Computed values

trigonal ordered PbSi₀.₅Ge₁.₅ (P3m1) was studied in SevenNet-l3i5 (machine-learned potential) (remark: without LO-TO splitting), where its highest phonon wavenumber at q = 0 (without LO–TO splitting) equals 318 cm^-1.
Within DFT (PBEsol), Co3RuSi4 (R3) is found to have a volumetric mass density of 7.212 g/cm^3, a ⟨dNN⟩ of 2.305 Å, a lattice parameter a of 6.319 Å, a c lattice constant of 7.796 Å and an average distance from the Ru site to its 13 nearest neighbors of 2.586 Å.